Crystal  Symmetry  Case  Theory  Result
MoTeO$_{6}$  R$\bar{3}$, no. 148  (10$\bar{1}$0)-oriented surface  r²SCAN  γ$_{surf}$ 0.78 J/m²
AgIn5S8  F-43m  -  DD-r2SCANH with spin-orbit coupling  DD-r2SCANH minimum direct gap minus fundamental gap 0.05 eV
IrBi2(100) surface  Pa-3, cubic  -  r²SCAN  DFT-r2SCAN adsorption energy of atomic hydrogen -0.22 eV; r²SCAN adsorption energy of CO -1.37 eV; r2SCAN adsorption energy of H relative to that of CO 1.15 eV
GeSi$_{2}$  P$\bar{6}$m2, no. 187  -  r²SCAN  bulk modulus B$_{0}$ 88 GPa
Ge5Te2S8  I-4  (312) surface  r²SCAN  γ$_{surf}$ 0.44 J/m²
double half-Heusler Ti2FeNiSb2  I-42d  -  r²SCAN  mass density 7.42 g/cm^3; formation energy with respect to competing phases -71 meV/atom; energy of cohesion 4.54 eV/atom
BaPtGe  P2$_{1}$3, no. 198  (210)-oriented surface  r²SCAN  molecular CH$_{4}$ adsorption energy (DFT, r2SCAN) -0.16 eV
InSb  -  (110)-oriented surface  r2SCAN+rVV10  γ$_{surf}$ 0.55 J/m²